Computed values

HgBeSe2 in P-4m2 / DFT (r2SCAN) / electron band mass: 0.12 m0
La3FeWO6S3 in P63/m / DFT (r2SCAN) / electron band mass: 5.70 m0
Rb2HgFeBr6 in C2/m / r²SCAN+U+rVV10 / electron band mass: 0.41 m0
K2Dy4Cu4Se9 in C2/m / DFT (r2SCAN) / electron band mass: 0.63 m0
K2PrI5 in Pnma / r²SCAN+rVV10 / electron band mass: 2.30 m0
α-Ba2ZrF8 / DFT (r2SCAN) / electron band mass: 18.00 m0
C13H14O2 in P21 / r²SCAN+rVV10 / electron band mass: 7.80 m0
K2Au2PaTe4 in C2/m / r²SCAN+rVV10 / electron band mass: 8.40 m0
RbHSO4 (rubidium bisulfate) in Pc / DFT (r2SCAN) / electron band mass: 0.53 m0
Cd(O2)Cl2 in C2/m / r²SCAN+rVV10 / electron band mass: 10.00 m0
ZrSe2 (zirconium diselenide) in R-3m / r²SCAN+rVV10 / electron band mass: 0.44 m0
La3Ta2N5Se2 in I4/mmm / DFT (r2SCAN) / electron band mass: 0.21 m0
LuSc3(BO3)4 in P-1 / DFT (r2SCAN) / electron band mass: 1.90 m0
NaAgZrCl6 in P-31c / r²SCAN+rVV10 / electron band mass: 5.50 m0
Sr2CaTi3O9 in Pm / DFT (r2SCAN) / electron band mass: 1.00 m0
AgZnCrF6 in P-31c / r²SCAN+U / electron band mass: 0.65 m0